Calculations on the etch step (*O)SiF3 + SF4(g) → *OSF3 + SiF4(g) (SF4 breaking the last Si-O back bond; once the site has reacted with 1 HF) on SiO2(0001) (α-quartz, 9.7 geminal SiOH/nm²) (in-plane cell area of 1.44 nm²) with rev-vdW-DF2//r²SCAN+rVV10 (remark: r2SCAN+rVV10 missed its lab check on barriers; the saddle may be that of another motion) yield an activation barrier from an intermediate of 1.39 eV, an E(TS) − E(separated reactants) of 1.12 eV, a backward barrier from a reaction intermediate of 1.01 eV and an overall energy barrier (largest increase from any state to a subsequent one, including desorption) of 1.39 eV.